{"formula": "orthorhombic LaIn2Sn2", "sg": "No. 63", "xc": "r²SCAN", "D(E_F) with spin-orbit interaction [per eV per atom]": 0.60}
{"formula": "orthorhombic Ca2Ni2Si", "sg": "No. 43", "xc": "r²SCAN", "Ca 3d projected DOS at the Fermi level (states/eV per Ca atom)": 0.25, "Ni 3d projected DOS at the Fermi level (states/eV per Ni atom)": 0.28, "Si 3p projected DOS at the Fermi level (states/eV per Si atom)": 0.31}
{"formula": "cubic Ba4InNb3O12", "sg": "No. 229", "xc": "r²SCAN", "calculated VBM–CBM gap [eV]": 0.00}
{"formula": "monoclinic CsRbZrO3", "sg": "No. 15", "xc": "r²SCAN", "hole effective mass along a direction 15° from [10−1] [m_0]": 1.4, "hole effective mass along a direction 8° from [101] [m_0]": 6.5, "m*_h,b [m_0]": 32}
{"formula": "tetragonal HfCo4As2", "sg": "No. 136", "xc": "r²SCAN", "volume [Å³ per atom]": 13.2}
{"formula": "tetragonal CeOSe", "sg": "No. 129", "xc": "r²SCAN", "4p-projected electron count per Se site in the occupied bands": 4.4, "band center ε_4p − E_VBM of occupied Se states [eV]": -2.11}
{"formula": "trigonal AuRhTeO6", "sg": "No. 163", "xc": "HSE06", "calculated minimum direct energy gap [eV]": 0.99, "calculated energy gap including spin-orbit interaction [eV]": 1.00}
{"formula": "tetragonal Fe2RhSi", "sg": "No. 99", "xc": "r²SCAN", "bare plasma frequency ω_pl [eV]": 4.25, "root mean square (RMS) electron velocity on the Fermi surface [×10⁵ m/s]": 5.20, "ρ_0 × λ [×10⁻¹⁶ Ω m²]": 16.3, "min. plasma freq. [eV]": 3.71, "largest principal plasma frequency [eV]": 4.50, "ρλ product along the best axis [×10⁻¹⁶ Ω m²]": 14.8}
{"formula": "K2UCl6", "sg": "P-1", "xc": "r2SCAN+U", "volume [Å³ per atom]": 32.4}
{"formula": "monoclinic Pd8AsTe2", "sg": "No. 12", "xc": "r²SCAN", "unscreened Drude plasma frequency ħω_p [eV]": 3.78, "lowest principal unscreened plasma frequency [eV]": 2.64, "lowest plasmon excitation energy [eV]": 12.82, "quasi-static Q_LSPR (−ε_1/ε_2) at 633 nm": 0.12, "absorptance averaged over the solar spectrum in the opaque limit [%]": 43, "light transmittance τ_v of a 10 nm layer [%]": 30}
{"formula": "SrPtCuGe2", "sg": "I-4m2", "xc": "r²SCAN", "real permittivity ε′ at 633 nm": -1.6, "ε″(633 nm)": 9.2}
{"formula": "PuCI", "sg": "C2/m", "xc": "r2SCAN+rVV10", "enthalpy of formation [eV/atom]": -0.88}
{"formula": "tetragonal W2FeB2", "sg": "No. 127", "xc": "r²SCAN", "nearest-neighbour B–B distance [angstrom]": 1.83, "NN W–B separation [angstrom]": 2.33, "NN Fe–B separation [angstrom]": 2.34}
{"formula": "monoclinic Ba2Cu2In", "sg": "No. 15", "xc": "r²SCAN", "enthalpy of formation [eV/atom]": -0.17}
{"formula": "monoclinic LiPa2Pt3", "sg": "No. 12", "xc": "r²SCAN", "volume [Å³ per atom]": 19.4}
{"formula": "CsBaNbSe4", "sg": "P21/m", "xc": "r2SCAN+rVV10", "NN Nb–Se separation [angstrom]": 2.39, "NN Ba–Se separation [angstrom]": 3.30, "NN Cs–Se separation [angstrom]": 3.64}
{"formula": "AgMgRhF6", "sg": "P-31c", "xc": "r²SCAN", "electron effective mass m_n* (density of states) [m_0]": 16, "CB effective density of states at 300 K [cm^-3]": 1.6e+21, "energy separation to the next conduction band [eV]": 0.00, "m_h* [m_0]": 5.2, "effective hole mass for density of states calculations [m_0]": 11, "effective valence band density of states (300 K) [cm^-3]": 8.7e+20}
{"formula": "orthorhombic Sc2Al3", "sg": "No. 43", "xc": "r²SCAN", "spectral extent of optical hyperbolicity [eV]": 0.00, "average interband ε₂ between 800 and 2500 nm": 40}
{"formula": "orthorhombic Ca2AgIn3", "sg": "No. 25", "xc": "r²SCAN", "Ca 3d projected DOS at the Fermi level (states/eV per Ca atom)": 0.34, "Ag 4d projected DOS at the Fermi level (states/eV per Ag atom)": 0.039, "In 5s projected DOS at the Fermi level (states/eV per In atom)": 0.027, "In 5p projected DOS at the Fermi level (states/eV per In atom)": 0.40}
{"formula": "UCu2Si2", "sg": "I4/mmm", "xc": "r²SCAN", "absorption cross section per unit volume of a small sphere in water from 400 to 700 nm [μm²/μm³]": 13, "absorption cross section per unit volume of a small sphere in water from 700 to 1350 nm [μm²/μm³]": 5.3}
{"formula": "orthorhombic Bi2MoO6", "sg": "No. 64", "xc": "r2SCAN shifted to the HSE06 gap", "static refractive index n(0)": 2.73, "high-frequency relative permittivity": 7.46, "refractive index at 589 nm": 3.02, "birefringence in the long-wavelength limit": 0.090, "refractive-index anisotropy at 589 nm": 0.360, "E_onset (direct absorption, α = 1/μm) [eV]": 1.29}
{"formula": "Na2CrTi3(PO4)6", "sg": "P1", "xc": "r2SCAN+U", "width of the fully spin-polarized energy window below the VBM [eV]": 0.03, "opposite-spin conduction band edge above the CBM [eV]": 1.87}
{"formula": "tetragonal La2MnCuAs2O2", "sg": "No. 115", "xc": "r²SCAN", "net magnetization [μB/atom]": 0.50}
{"formula": "orthorhombic Sc6MgAl5", "sg": "No. 65", "xc": "r²SCAN", "enthalpy of formation [eV/atom]": -0.42}